Simulation summary

At the rev-vdW-DF2 level, the band of the antisymmetric Hf-Cl stretch of Cl bonded to Hf (the lower in wavenumber of 2 such; one mode per cell) at the reacting site after the step Hf-O-H* + HfCl4 → Hf-O-HfCl3* + HCl (earlier: HfCl4 binds at O-H and loses Cl as HCl, then H2O replaces the grafted group's Cl with OH, releasing HCl (three times)) on α-cristobalite SiO2(101) with 4.9 single silanols per nm² (1.6 nm² cell) (remark: the product may have lower forms) shows a mean length of the stretching bonds of 2.411 Å.